According to GGA-PBE, the (010) surface of α-ZrSi (Pnma) (5.7 Å film) has a surface energy of 1.78 J/m². According to SevenNet-l3i5 (machine-learned potential), chalcopyrite CuGaSe₂(1 1 0) (4.0 Å thick film) has a surface energy of 0.27 J/m².